DFT results

Crystal, Space group, System, Method, Remark, Result
Fe₄CoGe₂, #166, "gold atom occupying an iron lattice site (next to 3 Co, 7 Fe and 4 Ge), substituted fraction x = 1/16", PET-OMat-S (machine-learned potential), -, ΔE_sub 1.22 eV
Sr₂PtSn₆, #164, "(0001) face, film thickness 6.0 Å", r²SCAN, doubtful, DOS near EF (about ±0.2 eV) 0.625 states/eV per atom